| Formula | Case | Theory | Remark | Electronic energy change from the isolated reactants to the product complex [kJ mol⁻¹] |
|---|---|---|---|---|
| aqueous-phase silicon–oxygen bond cleavage by HF in hydrogen silsesquioxane modeled as the SiH(OSiH$_3$)$_2$–OSiH$_3$ cluster | associative attack at 1 molar etchant, with 3 more water molecules included explicitly | ωB97M-V/SMD//B3LYP-D4 | this method missed its lab check | -35.7 |
| OH⁻-induced splitting of the Si–N bond of the water-solvated silicon nitride cluster Si(NH$_2$)$_2$F-NHSiH$_3$ | associative attack at 1 molar etchant, with 4 more water molecules included explicitly | ωB97M-V/SMD//B3LYP-D4 | this method missed its lab check | -105.9 |
| aqueous cleavage of the Si-Si bond of SiH(OSiH3)2-SiH3 (a cluster model of silicon's native oxide) by HF | associative attack at 1 molar etchant, with 3 more water molecules included explicitly | ωB97M-V/SMD//B3LYP-D4 | this method missed its lab check | -153.1 |
| reaction of the F⁻ anion with Si(NH$_2$)$_3$–NHSi(CH$_3$)$_3$ (model compound for SiCN) that cleaves the Si–N linkage in water | associative attack at 1 molar etchant, with 3 more water molecules included explicitly | ωB97M-V/SMD//B3LYP-D4 | this method missed its lab check | -63.2 |
| aqueous Si-Ge scission with HF as the etching species (SiHF$_2$-GeH$_3$ cluster for SiGe) | associative attack at 1 molar etchant, with 3 more water molecules included explicitly | ωB97M-V/SMD//B3LYP-D4 | this method missed its lab check | -137.3 |
| reaction of the F⁻ anion with Si(OH)F$_2$–OSi(OH)$_3$ (model compound for SiO$_2$) that cleaves the Si–O linkage in water | associative attack at 1 molar etchant, with 3 more water molecules included explicitly | ωB97M-V/SMD//B3LYP-D4 | this method missed its lab check | -105.5 |
| Si–Si bond cleavage in the SiGe cluster model SiH$_2$(OH)-Si(GeH$_3$)$_3$ by HF$_2$⁻ in aqueous solution | associative attack at 1 molar etchant, with 3 more water molecules included explicitly | ωB97M-V/SMD//B3LYP-D4 | this method missed its lab check | -162.1 |
| the aqueous cleavage of the Si-O bond of Si(OSiH3)(OH)2-OSiH3 (a cluster model of SiO2) by HF | 3 further explicit waters, etchant at 1 mol/L, associative path | ωB97M-V/SMD//B3LYP-D4 | this method missed its lab check | -50.9 |
| the aqueous cleavage of the Si-Si bond of Si(SiH3)(CH3)(OH)-SiH3 (a cluster model of silicon with carbon) by HF2⁻ | 3 further explicit waters, etchant at 1 mol/L, associative path | ωB97M-V/SMD//B3LYP-D4 | this method missed its lab check | -150.1 |
| breaking of the Si-O bond by H2O attack on Si(CH$_3$)$_2$(OH)-OSi(OH)$_3$ (a molecular model of low-k organosilicate) in aqueous media | +3 explicit H2O, pure H2O, associative | ωB97M-V/SMD//B3LYP-D4 | this method missed its lab check | -43.7 |
| aqueous Ti-O scission with HF as the etching species (Ti(OH)$_2$F-OTi(OH)$_3$ cluster for TiO$_2$) | 3 added explicit waters, c(etchant) = 1 mol/L, via initial addition of the new group to the metal | ωB97M-V/SMD//B3LYP-D4 | this method missed its lab check; includes the metal's uptake of water; the metal may hold too few waters; forms with a further bridge, which can be much lower, were left out | -80.7 |
| the aqueous cleavage of the Si-O bond of Si(CH3)(OH)2-OSiH3 (a cluster model of a low-k organosilicate) by H2F3⁻ | 3 further explicit waters, etchant at 1 mol/L, associative path | ωB97M-V/SMD//B3LYP-D4 | this method missed its lab check | -53.9 |
| aqueous Al-Sb scission with HF as the etching species (Al(OH)$_2$(H$_2$O)-SbH$_2$ cluster for AlSb) | 3 added explicit waters, c(etchant) = 1 mol/L, via initial addition of the new group to the metal | ωB97M-V/SMD//B3LYP-D4 | this method missed its lab check; includes the metal's uptake of water; the metal may hold too few waters | -165.3 |
| Si–N bond cleavage by F⁻ in the silicon nitride cluster model Si(NHSiH$_3$)$_3$-NH$_2$ in aqueous solution | associative attack at 1 molar etchant, with 3 more water molecules included explicitly | ωB97M-V/SMD//B3LYP-D4 | this method missed its lab check | -96.7 |
| aqueous cleavage of the Si-B bond of Si(OH)3-BH3⁻ (a cluster model of boron-doped silicon) by water | in neat water with 3 additional explicit waters, direct route without adduct formation | ωB97M-V/SMD//B3LYP-D4 | this method missed its lab check | -137.4 |
| aqueous Ga-P scission with H$_3$PO$_4$ as the etching species (GaCl$_2$(H$_2$O)-PH$_2$ cluster for GaP) | 3 added explicit waters, c(etchant) = 1 mol/L, via initial addition of the new group to the metal | ωB97M-V/SMD//B3LYP-D4 | this method missed its lab check; includes the metal's uptake of water; the metal may hold too few waters | -72.7 |
| aqueous Si-O scission with HF as the etching species (Si(OSiH$_3$)$_2$(OCH$_3$)-OSiH$_3$ cluster for SiO$_2$) | associative attack at 1 molar etchant, with 3 more water molecules included explicitly | ωB97M-V/SMD//B3LYP-D4 | this method missed its lab check | -38.4 |
| aqueous cleavage of the In-O bond of In(OH)2(H2O)-OZn(OH)(H2O)2 (a cluster model of an oxide of In, Ga, Zn or Sn, such as IGZO or ITO) by HF with H3O⁺ | 3 extra explicit H2O, [preassociated etchant] = 1 M, via initial coordination of the entering group to the metal | ωB97M-V/SMD//B3LYP-D4 | this method missed its lab check; includes the metal's uptake of water; the metal may hold too few waters; forms with a further bridge, which can be much lower, were left out | -166.7 |
| aqueous cleavage of the Si-O bond of Si(OH)2-O in the ring Si(OH)2O(SiH2O)2 (a cluster model of strained SiO2) by HF with H3O⁺ | reactants plus 3 explicit H2O, preformed etchant complex conc. 1 M, associative mechanism | ωB97M-V/SMD//B3LYP-D4 | this method missed its lab check | -69.4 |
| the aqueous cleavage of the Ga-P bond of Ga(OH)2(H2O)-PH2 (a cluster model of GaP) by acetic acid | 3 further explicit waters, etchant at 1 mol/L, a path on which the metal first binds the new group | ωB97M-V/SMD//B3LYP-D4 | this method missed its lab check; includes the metal's uptake of water; the metal may hold too few waters | -71.9 |
| H$_3$O⁺-promoted hydrolysis of the Si–N bond of the Si3N4 model cluster Si(OH)$_3$-NH$_2$ in water | associative attack at 1 molar etchant, with 6 more water molecules included explicitly | ωB97M-V/SMD//B3LYP-D4 | this method missed its lab check | -154.9 |
| reaction of Si(OH)$_3$-N(SiH$_3$)$_2$ (SiN cluster model) with liquid water to break the Si-N bond | +3 explicit H2O, pure H2O, associative | ωB97M-V/SMD//B3LYP-D4 | this method missed its lab check | -65.7 |
| aqueous cleavage of the Si-N bond of Si(OSi(OH)3)(OH)2-NHSiH3 (a cluster model of nitride with silica on it) by OH⁻ | associative attack at 1 molar etchant, with 3 more water molecules included explicitly | ωB97M-V/SMD//B3LYP-D4 | this method missed its lab check | -140.0 |
| Ge-Si bond oxidation by H$_2$O$_2$ + NH$_3$ in water (SiGe, cluster model Ge(SiH$_3$)(OH)$_2$-SiH$_3$) | stepwise oxidation mechanism, with 3 additional explicit waters, etchant as a preformed complex at 1 M | ωB97M-V/SMD//B3LYP-D4 | this method missed its lab check | -498.5 |
| the aqueous cleavage of the Sn-N bond of Sn(OH)3-NHSn(OH)3 (a cluster model of the oxidised surface of a nitride of Sn) by HF2⁻ | 3 further explicit waters, etchant at 1 mol/L, a path on which the metal first binds the new group | ωB97M-V/SMD//B3LYP-D4 | this method missed its lab check; includes the metal's uptake of water; the metal may hold too few waters; forms with a further bridge, which can be much lower, were left out | -231.8 |
| the aqueous cleavage of the Si-O bond of SiH(OH)2-OSiH3 (a cluster model of hydrogen silsesquioxane) by HF with H3O⁺ | 3 further explicit waters, etchant at 1 mol/L, its parts already together, associative path | ωB97M-V/SMD//B3LYP-D4 | this method missed its lab check | -57.1 |
| the aqueous cleavage of the Si-O bond of Si(OH)3-OSiH3 (a cluster model of SiO2) by water (helped by H2SO4) | 3 further explicit waters, etchant at 1 mol/L, its parts already together, associative path | ωB97M-V/SMD//B3LYP-D4 | this method missed its lab check | -30.1 |
| the aqueous cleavage of the Si-N bond of Si(NHSiH3)(NH2)2-NHSiH3 (a cluster model of silicon nitride) by F⁻ | 3 further explicit waters, etchant at 1 mol/L, associative path | ωB97M-V/SMD//B3LYP-D4 | this method missed its lab check | -65.6 |
| the aqueous oxidation of the In-As bond of In(OH)2(H2O)-AsH2 (a cluster model of InAs) by H2O2 with H3O⁺ | 3 further explicit waters, etchant at 1 mol/L, its parts already together, multistep oxidation | ωB97M-V/SMD//B3LYP-D4 | this method missed its lab check; includes the metal's uptake of water; the metal may hold too few waters | -410.8 |
| aqueous cleavage of the Si-Si bond of SiH(OH)-SiH2 in the ring SiH(OH)(SiH2)4 (a cluster model of amorphous silicon) by HF2⁻ | associative attack at 1 molar etchant, with 3 more water molecules included explicitly | ωB97M-V/SMD//B3LYP-D4 | this method missed its lab check | -178.0 |
| hydrolytic cleavage by liquid water of the Si–N bond in Si(NHSiH$_3$)(OSiH$_3$)(OH)-NHSiH$_3$ (a molecular model of SiO_xN_y) | +3 explicit H2O, pure H2O, associative | ωB97M-V/SMD//B3LYP-D4 | this method missed its lab check | -65.6 |
| Si-N bond scission by aqueous HF in Si(NH$_2$)$_2$(OH)-N(SiH$_3$)$_2$ (a model cluster for Si3N4) | associative attack at 1 molar etchant, with 3 more water molecules included explicitly | ωB97M-V/SMD//B3LYP-D4 | this method missed its lab check | -142.8 |